Simulation summary

1. LiHgNpO5 in C2/c: DFT (r2SCAN) energy separation between the two lowest conduction bands 0.00 eV, hole effective mass 3.1 m_0, effective hole mass for density of states calculations 5.4 m_0, valence band effective density of states N_v at 300 K 3.1e+20 per cm³, energy separation ΔE to the next valence band 0.01 eV
2. Cs2RbPaF8 in I-4m2, no. 119: DFT (r2SCAN) energy separation between the two lowest conduction bands 0.00 eV, hole effective mass 41 m_0, effective hole mass for density of states calculations 27 m_0, valence band effective density of states N_v at 300 K 3.5e+21 per cm³, energy separation ΔE to the next valence band 0.00 eV
3. CeGaSbO6 in P-31c: DFT (r2SCAN) energy separation between the two lowest conduction bands 0.00 eV, hole effective mass 2.4 m_0, effective hole mass for density of states calculations 9.3 m_0, valence band effective density of states N_v at 300 K 7.1e+20 per cm³, energy separation ΔE to the next valence band 0.07 eV
4. UTeO6 in P21/c, no. 14: DFT (r2SCAN) energy separation between the two lowest conduction bands 0.00 eV, hole effective mass 1.8 m_0, effective hole mass for density of states calculations 1.6 m_0, valence band effective density of states N_v at 300 K 5.2e+19 per cm³, energy separation ΔE to the next valence band 0.07 eV
5. C12H12N2O8U in P-1, no. 2: r2SCAN+rVV10 energy separation between the two lowest conduction bands 0.00 eV, hole effective mass 5.1 m_0, effective hole mass for density of states calculations 10 m_0, valence band effective density of states N_v at 300 K 8e+20 per cm³, energy separation ΔE to the next valence band 0.01 eV
6. LaBS3O12 in C2/c, no. 15: DFT (r2SCAN) energy separation between the two lowest conduction bands 0.00 eV, effective hole mass for density of states calculations 19 m_0, valence band effective density of states N_v at 300 K 2.1e+21 per cm³, energy separation ΔE to the next valence band 0.00 eV
7. KCa2NpO6 in R3, no. 146: DFT (r2SCAN) energy separation between the two lowest conduction bands 0.91 eV, hole effective mass 4.8 m_0, effective hole mass for density of states calculations 3.8 m_0, valence band effective density of states N_v at 300 K 1.9e+20 per cm³, energy separation ΔE to the next valence band 0.18 eV
8. Cs2KPaF8 in I-4m2, no. 119: DFT (r2SCAN) energy separation between the two lowest conduction bands 0.00 eV, hole effective mass 42 m_0, effective hole mass for density of states calculations 29 m_0, valence band effective density of states N_v at 300 K 3.8e+21 per cm³, energy separation ΔE to the next valence band 0.00 eV